First-principles data

Formula; Symmetry; Case; Functional; Calculated gap between filled and empty levels [eV]
sulphotsumoite (Bi₃Te₂S); -; Sn substituting for Bi (Sn_Bi) (next to 6 Te), 1 out of 18; rVV10; 0.000
Ga₈P₃As₃Sb₂; Amm2, #38; neutral As vacancy defect (Vac_As) (site 1 of 2), supercell size: 32 atoms; MS1; 0.000
GeBi4Te7; P-3m1; -; DD-PBE0+SOC; 0.050
Ge7Si7C2; P1; In substituting for Si (site 2 of 7), 1 in 14; MS0; 0.000
Pb7STe6; P-1; In substituting for Pb (site 4 of 4), 1 in 14; rMS-RPBEl; 0.000
RuAl₂; I4/mmm, #139; Mn substituting for Al (Mn_Al), 1 out of 32; DFT (PBEsol); 0.000
pyrite-type PdN₂; -; Zr substituting for Pd (Zr_Pd), 1 out of 16; HSE06 hybrid DFT; 0.000
β-Al₂TiO₅; -; Ru substituting for Ti (Ru_Ti), with 25% ruthenium; DFT-LDA; 0.000